Simulation summary

Crystal	Symmetry	Method	Result	experimental value
ordered In₀.₅Ga₁.₅O₃	Cm, no. 8	r2SCAN meta-GGA	electron effective mass for density of states calculations 0.25 m0; hole DOS mass 7.09 m0; minimum energy separation to the next conduction band for states near the CBM 3.75 eV; smallest principal value of the conduction-band effective mass tensor 0.24 m0; largest principal value of the conduction-band effective mass tensor 0.27 m0; energy separation between the CBM and the opposite-spin conduction band edge 0.00 eV	-
rock-salt MgSe	Fm-3m	r2SCAN meta-GGA	calculated E_gap 2.5 eV	MgSe (zinc blende, F-43m): band gap = 4.05 eV (300 K)